rhombohedral Tl4Zr2Sc2C3 [R-3m] by r2SCAN => density ρ 8.88 g/cc, E_compound − E_competing phases 5 meV per atom, crystal binding energy relative to isolated atoms 5.19 eV per atom, Fermi-level density of states 0.20 per eV per atom
tetragonal Ni2CdO4 [I4_1/amd], (110) facet by r2SCAN => surface energy per unit area 1.16 J/m2
cubic SnGa16Co15 [Fm-3m] by r2SCAN => calculated VBM–CBM gap 0.00 eV
triclinic Hf5Lu7K6CsO24 [P-1] by r2SCAN => magnetic moment 0.00 μB per atom
cubic MoCu4O5 [P-43m] by HSE06 => calculated E_g^dir 3.81 eV, calculated energy gap including spin-orbit interaction 3.54 eV, density ρ 2.98 g/cc, E_compound − E_competing phases 45 meV per atom
triclinic CaMg2Mn2C5N10 [P-1] by r2SCAN+rVV10 => energy separation to the next conduction band at the CBM 0.12 eV, minimum splitting between the top two valence bands near the VBM 0.04 eV, smallest principal effective mass of holes 3.63 mₑ, absolute VBM offset between spin channels 0.00 eV, splitting between the top two valence bands at the VBM 0.26 eV
tetragonal AlAg2Zr2 [P4/mbm] by r2SCAN => volume per atom 19.8 Å^3/atom
hexagonal RuTm6Te2 [P-62m], face: (0 0 1) by a learned potential, on slabs that it relaxed and DFT didn't => weighted surface energy ⟨γ⟩ from the Wulff construction (slabs optimised with an ML potential, not with DFT) 0.94 J/m2, percentage area of the dominant form in the equilibrium habit, from slabs optimised with a machine-learned interatomic potential and not DFT 63 %, Wulff shape flatness (MLIP-relaxed slabs, no DFT relaxation) 1, equilibrium crystal shape (ECS) elongation from MLFF-relaxed slabs without DFT relaxation 1.51, Wulff particle sphericity Ψ (surface slabs relaxed by a machine-learning force field, not DFT) 0.91, area fraction of {001} facets in the Wulff shape (MLIP-relaxed slabs, no DFT relaxation) 3 %
trigonal AgHf16C12S8 [P-3m1] by r2SCAN => magnetic moment 0.00 μB per atom
orthorhombic CuPt2B [Pnma], (102) facet by r2SCAN => DFT-r2SCAN H2O adsorption energy -0.80 eV, DFT-r2SCAN NH3 adsorption energy -1.27 eV, r2SCAN adsorption energy difference (H2O minus NH3) 0.47 eV
Hg2CdZnS4 [I-42m] by r2SCAN+rVV10 => elongation of the crystal's equilibrium form 1, equilibrium morphology flatness 1.34, dominant facet family's share of the equilibrium crystal shape (ECS) area 47 %, average surface energy γ_avg of the Wulff particle 0.46 J/m2, ΔE_f (5 nm particle) -0.445 eV per atom, ECS sphericity 0.90
triclinic ordered Ga0.5Al1.5Te3 [P1], (2-10) facet by r2SCAN+rVV10 (remark: may be polar) => surface energy per unit area 0.50 J/m2
tetragonal Ni4SrK2Ge4 [I4/mmm] by r2SCAN => volume per atom 24.0 Å^3/atom
triclinic Ta4Al4NdCa7O24 [P1], (010) facet by r2SCAN+U (remark: may be polar) => surface energy per unit area 1.36 J/m2
cubic Nb6SbTe [Pm-3] by r2SCAN => heat of formation -0.31 eV per atom
tetragonal Ce3O [P4/nmm] by PBEsol => volume per atom 20.2 Å^3/atom